Simulation summary

PBE0-D3(BJ)//ωB97X-D3(BJ) run on gas-phase TiHI3 + AlH3 ligand-exchange product complex before dissociation into TiH2I2 and AlH2I, spin multiplicity 1 (remark: not checked against measurements) finished: enthalpy at 298 K relative to the separated reactants = -138.1 kJ/mol
ωB97M-V//ωB97X-D3(BJ) run on reactant adduct of the vapor-phase abstraction step Nb(CH3)3Cl2 + H → Nb(CH2)(CH3)2Cl2 + H2, total electron spin 1/2 (remark: not checked against measurements) finished: enthalpy at 298 K relative to the separated reactants = 1.1 kJ/mol
ωB97M-V//ωB97X-D3(BJ) run on gas-phase W(CH3)6 + BH3 ligand-exchange product complex before dissociation into WH(CH3)5 and BH2CH3, spin multiplicity 1 (remark: not checked against measurements) finished: enthalpy at 298 K relative to the separated reactants = -148.5 kJ/mol
PW6B95-D3(BJ)//ωB97X-D3(BJ) run on gas-phase pre-insertion complex of WBr5 and SiCl2 leading to W(SiBrCl2)Br4, total electron spin 1/2 (remark: not checked against measurements; strong spin-orbit coupling is left out) finished: enthalpy at 298 K relative to the separated reactants = -63.3 kJ/mol
PW6B95-D3(BJ)//ωB97X-D3(BJ) run on the reactant complex of the gas-phase ligand exchange SiF(CH3)3 + Al(CH3)3 → Si(CH3)4 + Al(CH3)2F, singlet (remark: not checked against measurements) finished: enthalpy at 298 K relative to the separated reactants = -51.5 kJ/mol
r2SCAN-D4//ωB97X-D3(BJ) run on pre-reactive complex for the oxidative addition reaction Pt(CH3)2(CO) + HBr → PtH(CH3)2Br(CO) in the gas phase, spin multiplicity 1 (remark: not checked against measurements) finished: enthalpy at 298 K relative to the separated reactants = -46.1 kJ/mol
r2SCAN-D4//ωB97X-D3(BJ) run on the reactant complex of the gas-phase abstraction Ru(chd)(CO)3 + O → Ru(cyclo[CH2CHCHCHCHCH])(CO)3 + OH, triplet; chd: 1,3-cyclohexadiene (remark: not checked against measurements) finished: enthalpy at 298 K relative to the separated reactants = -155.5 kJ/mol
ωB97M-V//ωB97X-D3(BJ) run on intermediate of the gas-phase protolysis Ti(N(CH3)2)3Cp + HCOOH → Ti(N(CH3)2)2(HCOO)Cp + HN(CH3)2, singlet electronic state, Ti still bonded to N and H newly bonded to N, no other reacting bonds present (remark: not checked against measurements) finished: enthalpy at 298 K relative to the separated reactants = -59.9 kJ/mol
r2SCAN-D4//ωB97X-D3(BJ) run on reactant adduct in the vapor-phase protolysis step Ta(CH3O)2Cl3 + CH3OH → Ta(CH3O)3Cl2 + HCl, spin multiplicity 1 (remark: not checked against measurements) finished: enthalpy at 298 K relative to the separated reactants = -80.2 kJ/mol
ωB97M-V//ωB97X-D3(BJ) run on reactant adduct in the vapor-phase protolysis step Al(CH3)2Cl + CH3SH → Al(CH3S)(CH3)2 + HCl, spin multiplicity 1 (remark: not checked against measurements) finished: enthalpy at 298 K relative to the separated reactants = -68.4 kJ/mol
ωB97M-V//ωB97X-D3(BJ) run on reactant complex of the gas-phase reaction Ru(cyclo[CHCHCHCHN])(EtCp) + Si(OH)3(Si(OH)3) → Ru(Si(OH)3)(EtCp) + Si(OH)3(cyclo[NCHCHCHCH]), singlet; second reactant: a molecular model of an oxygen vacancy, which is an Si-Si bond; surface modeled: silica (remark: not checked against measurements) finished: enthalpy at 298 K relative to the separated reactants = -57.5 kJ/mol
PW6B95-D3(BJ)//ωB97X-D3(BJ) run on pre-reaction complex for the gas-phase abstraction reaction Al(CH3)3 + CF3 → Al(CH2)(CH3)2 + CHF3, total electron spin 1/2 (remark: not checked against measurements) finished: enthalpy at 298 K relative to the separated reactants = -13.3 kJ/mol